Simulation summary

amorphous In₂O₃, In atom (bonded to 5 O; 3.98 Å from the defect) at an O vacancy with one H 2.8 Å away (charge -1; as H on metal; the missing O was bonded to 4 In; the metals nearest to the vacant site are In at 1.8 Å, In at 2.1 Å, In at 2.1 Å, In at 2.6 Å and In at 3.7 Å) by DFT-r2SCAN (remark: not checked against measurements; a learned potential made the glass; it may ionize in a larger cell; metals trap two of the electrons, and in HSE06 such forms are almost never as stable as charge +1; without the cell's charged background, about 0.2 eV higher per unit of positive charge; with the core hole its sign may differ) → initial-state contribution to the In 1s binding energy shift from the average over In atoms in the defect-free film 0.00 eV, initial-state ΔBE(In 1s) vs. the same atom without the defect 0.09 eV
hafnium(III) nitride [No. 225], suspended (100)-oriented film, 0.9 nm in thickness,, at 300 K, for charge transport in the [011] direction in a slab of 4 atomic planes by PBEsol + non-self-consistent spin-orbit coupling on rescaled r2SCAN geometries (remark: not checked against measurements) → Sharvin conductance per unit width with EF shifted by -0.2 eV 10.6 G₀/nm, Sharvin conductance per unit width with EF shifted by -0.1 eV 11.5 G₀/nm, Sharvin conductance per unit width with EF shifted by +0.1 eV 12.8 G₀/nm, Sharvin conductance per unit width with EF shifted by +0.2 eV 13.9 G₀/nm
SiGe (space group F-43m) doped with 3.7×10²⁰ cm⁻³ V occupying 1.56% of the Si sublattice, ordered alloy, periodic dopants in charge state q = 0, undoped lattice parameters from r2SCAN, w/o SOC by DFT-r2SCAN (remark: not checked against measurements) → band velocity at the Fermi surface normalized to the undoped band's (corrected for the dopant array's band folding) 0.79, Bloch spectral weight of the unfolded band at the Fermi level EF 81 %, proportion of the band's wavefunction weight on V sites at E = EF 13 %, pre-doping band weight on the replaced atom at EF 0.6 %
HF-modified H-Si(111) (originally one H on each top Si, 3.5 HF/nm² added), recoil ejection of SiH2F from the surface, 1.15 nm² cell, 0 K, initial velocity along the outward normal given to the whole SiH₂F unit, which is anchored by 1 Si-Si bond and whose Si sits 0.64 Å below the top atom by HSE06 on r2SCAN geometries (remark: the same calculation in r2SCAN missed its lab check on differences between elements' cohesive energies) → unrelaxed binding energy of SiH₂F (cost of removal as a neutral unit, all atoms fixed) 3.00 eV
AlN(10-10), with one NH2 on each top Al and one H on each top N, band of the Al-N stretch of NH bonded to Al and Hf (mixed with the Hf-N stretch of NH bonded to Al and Hf; wag of NH2 bonded to Al and Hf; one mode per cell) at the reacting site after the step N-H* + HfCl4 → N-HfCl3* + HCl, 0.9 nm² cell by HSE06-D3(BJ) (remark: not checked against measurements; this method's intensities are noisy here, and weak ones by twofold or more; the product may have lower forms) → integrated IR absorption intensity per cell, polarised along the surface normal 54 km/mol
wet-etch step in which HF in water breaks the Ge-O bond of the SiGe cluster model GeH(SiH₃)₂-OH, explicit solvation by 3 further H2O, 1 mol dm⁻³ etchant, by an associative mechanism by ωB97M-V/SMD//B3LYP-D4 (remark: this method missed its lab check; no saddle was found, so a constrained structure stands in for it) → electronic energy of TS2 (Ge-O bond cleavage) relative to the separated reactants -39.1 kJ mol⁻¹
amorphous InGaO_x (In/Ga = 1/2), O atom (bonded to 2 In and 1 Ga; 3.36 Å from the defect) at an O vacancy (charge +2; the missing O was bonded to 2 Ga; nearest metals Ga at 2.2 Å, Ga at 2.7 Å, Ga at 2.9 Å, In at 3.4 Å and In at 3.5 Å) by DFT-r2SCAN (remark: not checked against measurements; a learned potential made the glass; without the cell's charged background, about 0.2 eV higher per unit of positive charge; with the core hole its sign may differ) → initial-state contribution to the O 1s binding energy shift from the average over O atoms in the defect-free film 0.12 eV, initial-state ΔBE(O 1s) vs. the same atom without the defect 0.09 eV
Ge substituting for Cu at the Σ5 (310)[001] symmetric tilt grain boundary in fcc Cu, one Ge atom per 0.20 nm² of boundary, pulled along its normal at 0 K with the lateral lattice held, 40-site bicrystal 3.6 Å across at its narrowest with boundaries 12 Å apart by DFT-PBEsol (remark: not checked against measurements) → relative difference in ideal tensile strength (segregated minus clean boundary) -20.5 %
amorphous InGaO_x (In/Ga = 3/1), O atom (bonded to 4 In; 3.90 Å from the defect) at an O vacancy (charge 0; the missing O was bonded to 4 In; nearest metals In at 1.5 Å, In at 2.2 Å, In at 2.2 Å, In at 2.5 Å and In at 3.7 Å) by DFT-r2SCAN (remark: such values missed their lab check; a learned potential made the glass) → ¹⁷O quadrupolar coupling constant C_Q 1.87 MHz, quadrupole asymmetry parameter η 0.85
decomposition of surface-bound PF₂O to surface-bound PF₂ and oxygen adatom on Rh(100) by r2SCAN+rVV10//rev-vdW-DF2 (remark: not checked against measurements) → reaction energy with each species adsorbed separately 0.38 eV
vacancy on the Ge site near the interface of HfO₂/SiO₂ on Si₀.₇₅Ge₀.₂₅(001) pseudomorphic to Si, interface 4 (SiO₂ at the lower (001) face of Si₀.₇₅Ge₀.₂₅), 7.3 Å into Si₀.₇₅Ge₀.₂₅, bonded to 1 Ge + 3 Si by TASK (remark: one site in one model; the defect moves or rebonds away from this site; not converged with the cell's size; the same calculation in HSE06 missed its lab check) → U_eff (q = -1) 0.36 eV
Ta-substituted BaTiO₃ perovskite (2 Ta replacing Ti, 1 Ba vacancy, 8-f.u. cell), minimum-energy configuration among those sampled, fully optimized, Cm symmetry, a ≤ b ≤ c in pseudocubic notation by DFT (LDA) (remark: the same calculation in r2SCAN+rVV10 missed its lab check; the cell is polar, so this may be a frozen ferroelectric's response) → Δε_soft/ε_ion along a 0.26, proportion of the ionic dielectric response along b arising from the soft phonon 0.26
gaseous InMe(vinyl), name: methyl(vinyl)indium by binary-encounter-Bethe (BEB) theory on G0W0 levels//ωB97X-D3(BJ) (remark: this method missed its lab check) → total electron-impact ionization cross section at the peak 13.6 Å²
TiN(100) partially O-substituted on the N sublattice at 5.6 per nm², initially bare, recoil ejection of TiO2 from the surface, single trajectory, E_recoil = 17.42 eV, TiO₂ with its bridging ligands kicked collectively along the outward normal, 3 Ti–N + 8 O–Ti bonds to the surface, Ti depth 0.27 Å below the top atom, cell area 0.71 nm², 0 K by r2SCAN molecular dynamics → change in potential energy ΔU at t = 79.86 fs 12.86 eV, change in potential energy ΔU at t = 99.89 fs 12.52 eV, change in potential energy ΔU at t = 122.47 fs 13.47 eV
the aqueous oxidation of the Si-H bond of SiH2(SiH3)-H (a cluster model of silicon) by H2O2 with NH3, 3 further explicit waters, etchant at 1 mol/L, its parts already together, multistep oxidation by PBE0-D3(BJ)/SMD//B3LYP-D4 (remark: this method missed its lab check) → Gibbs free energy barrier at 25 °C (largest rise from the reactants or any preceding minimum) 96.3 kJ mol⁻¹, log10 of the per-bond transition state theory rate in s⁻¹ at 25 °C with 1 M preformed etchant complex -4.1
titanium disilicide [No. 70], beryllium diffusion via vacancies, replacing silicon, with a silicon-site vacancy as its partner, axes labelled in order of increasing length a, b, c by RPBE on r2SCAN geometries (remark: not checked against measurements; activation energies built on it missed their lab check) → migration barrier in all three dimensions 0.67 eV, maximum saddle-point energy of the dopant-moving jumps, with the lowest dopant–vacancy pair as zero 0.67 eV
Cl segregant at the O-terminated Cu(111)/α-Al₂O₃(0001) coincidence interface, 1 solute per 0.72 nm², 13:4 surface unit cell match, twist angle 13.9°, Al₂O₃ strain -4.2% and -4.2% by RPBE (remark: not checked against measurements; an idealized interface, with no sites tried inside the Al2O3; the host has moments that may be an artifact) → E_seg at the most favorable segregation site, relative to a substitutional site in bulk Cu (negative if bound) -0.65 eV
m-hafnium(IV) oxide, tungsten-vacancy pair (W_Hf–V_O), defect charge -1, S = 3/2, O position (3 × Hf, d_avg = 2.08 Å), ~C1 point symmetry by DD-PBE0 on HSE06 geometries → net spin magnetization summed over all Hf sites 0.23 electrons, net spin magnetization summed over all O sites 0.60 electrons, net spin magnetization summed over all W sites 2.17 electrons
amorphous In-Ga-Zn oxide (In:Ga:Zn = 1:4:1), O atom (bonded to 1 In and 2 Ga; 2.84 Å from the defect) at an O vacancy holding one H (charge +1; as H on metal; the missing O was bonded to 1 In and 3 Ga; nearest metals Ga at 1.9 Å, Ga at 2.1 Å, Ga at 2.5 Å, In at 2.5 Å and Ga at 3.2 Å) by HSE06 on r2SCAN geometries (remark: such values missed their lab check; a learned potential made the glass) → ¹⁷O quadrupolar coupling constant C_Q 5.63 MHz
quartz (silicon(IV) oxide) [No. 154], zirconium-potassium pair (Zr_Si–Kᵢ), charge 0, spin 1/2, about C1 symmetry, nucleus: O with 1 Si at 1.58 Å and 1 Zr at 2.00 Å, 2.0 Å from the atom with the most spin by DD-PBE0 on HSE06 geometries (remark: this charge is never the stable one) → ¹⁷O hyperfine coupling (Axx + Ayy + Azz)/3 -6.13 MHz, anisotropic ¹⁷O hyperfine coupling constant b (A∥ = a + 2b) -1.89 MHz, e²qQ/h for ¹⁷O -2.74 MHz, integrated spin magnetization in the atom's Voronoi volume 0.039 electrons
Y adatom on free-standing 1L 1H-WS₂ with one top-face S atom exchanged for O, adsorption site on approach from below by r2SCAN+rVV10 (remark: this method missed its lab check) → atom height above the monolayer mid-plane -3.50 Å
aqueous conversion of [FeCl2(OH)(H2O)2]⁻ (trigonal bipyramidal, quintet) to [FeCl2(OH)(H2O)]⁻ (tetrahedral, quintet), water gained or lost referenced to the liquid by r2SCAN-D4/SMD//B3LYP-D4 with no outer waters (remark: not checked against measurements) → standard Gibbs energy change at 25 °C -2.3 kJ mol⁻¹
gaseous Sn(C2H5)3(CH3) by ωB97X-D3(BJ) → electric dipole moment 0.09 D
molybdenum monocarbide [No. 187], tin atom occupying a molybdenum lattice site by RPBE on r2SCAN geometries (remark: not checked against measurements) → Sn impurity formation energy, referenced to bulk Sn and bulk Mo 5.28 eV
first intermediate in the aqueous cleavage of the Si-Si bond of Si(OH)3-SiH2F (a cluster model of silicon) by water, 3 further explicit waters, in pure water, associative path; at this point: adduct by B3LYP-D4/C-PCM → Si–Si(leaving group) distance 2.336 Å
amorphous 2:3:1 indium-gallium-zinc oxide, O atom (bonded to 3 In and 1 Zn; 3.34 Å from the defect) at an O vacancy with one H 2.6 Å away (charge -1; as H on metal; the missing O was bonded to 3 In; the metals nearest to the vacant site are In at 1.5 Å, In at 2.0 Å, In at 2.3 Å, Ga at 3.1 Å and Zn at 3.2 Å) by HSE06 on r2SCAN geometries (remark: such values missed their lab check; a learned potential made the glass; metals trap two of the electrons, and in HSE06 such forms are almost never as stable as charge +1) → ¹⁷O quadrupolar coupling constant C_Q -2.47 MHz
excess Ti atom in non-crystalline TiB₂, largest interstitial voids as initial sites, relaxed, arithmetic mean over sites by DFT-r2SCAN (remark: a learned potential made the glass) → electrons lost by Ti at its resting site (Bader analysis) 1.32 e, Bader atomic volume of Ti in the relaxed resting position 9.5 Å3, magnetic moment of Ti at rest (not at a saddle point) 0 μB, distance from Ti to its nearest neighbor at rest 2.21 Å
initial complex of ZrH₂Cl₂ with BH₃ on the gas-phase ligand-exchange pathway to ZrH₃Cl + BH₂Cl, spin multiplicity 1 by r2SCAN-D4//ωB97X-D3(BJ) (remark: not checked against measurements) → ΔH_298 with respect to the isolated reactants -246.5 kJ mol⁻¹
amorphous GaF₃, reaction Ga(Me2amd)* + 2 F* → Ga vacancy + GaF2(Me2amd)(g) (Me2amd = N,N'-dimethylacetamidinate) at a top Ga atom (originally bonded to 5 F), 1.39 nm² surface cell by RPBE//r2SCAN+rVV10 (remark: not checked against measurements; one site of one small amorphous model) → ΔE_des of the etch product 1.48 eV
ordered Hf₀.₅Zr₀.₅O₂ [No. 7], chromium atom occupying a hafnium lattice site, polar orthorhombic phase, Hf and Zr in alternate (001) planes, charge 0, spin 1, about C1 symmetry, nucleus: Zr with 7 O at 2.04 to 2.33 Å, 3.34 Å from the atom with the most spin by DFT-HSE06 (remark: hardly checked against measurements for such a metal; the isotropic part is numerically unsure by about 3 MHz; the isotropic part lacks core polarization) → ⁹¹Zr Fermi contact term A_iso -4.58 MHz
product complex of the gas-phase protolysis Ru(MeCp)2 + CH3OH → Ru(CH3O)(MeCp) + MeCpH, singlet; MeCpH: 1-methylcyclopentadiene by PW6B95-D3(BJ)//ωB97X-D3(BJ) (remark: not checked against measurements) → ΔH_298 with respect to the isolated reactants 139.1 kJ mol⁻¹
the aqueous cleavage of the Si-N bond of SiF3-NHSi(NH2)3 (a cluster model of silicon nitride) by acid hydrolysis with H3O⁺, 3 further explicit waters, etchant at 1 mol/L, associative path by ωB97M-V/SMD//B3LYP-D4 (remark: this method missed its lab check) → relative Gibbs energy of the pre-reactive complex (25 °C, separated reactants as zero) -6.5 kJ mol⁻¹, activation free energy from the separated reactants to the first transition state (Si–O bond formation) at 25 °C -0.6 kJ mol⁻¹, relative free energy ΔG of the adduct IM1 at 25 °C (separated reactants taken as zero) -22.4 kJ mol⁻¹, G(INT2, adduct) − G(separated reactants) at 25 °C -42.3 kJ mol⁻¹, Gibbs free energy change at 25 °C from the isolated reactants to the third transition state (transfer of hydrogen) -8.6 kJ mol⁻¹, ΔG(separated reactants → adduct IM3) at 25 °C -34.7 kJ mol⁻¹